DFT results

Calculations on CuZnBeSe3 (Cc) with DFT-r2SCAN yield a volumetric mass density of 5.21 g/cm^3, a signed distance to the hull of all other phases (positive above) of 51 meV per atom, a cohesive energy per atom of 3.40 eV/atom and a Fermi-level density of states of 0.44 per eV per atom.